Calculations on monoclinic KNaH₄N₂ (Pm, #6) with PBEsol (remark: doubtful: the cell and its end members may not have kept one structure) yield an enthalpy of mixing ΔH_mix from the P21/m end members KH₂N and NaH₂N of 21.87 meV per atom.